Computed values

revPBE run on zirconium trisulphide [P21/m, no. 11] finished: calculated bandgap energy = 1.22 eV [expt.: optical gap = 2.2 eV (ZrSe3 type, optical absorption)]
r2SCAN run on barium pentatitanate [P21/c, no. 14] finished: atomization energy per atom = 6.71 eV atom⁻¹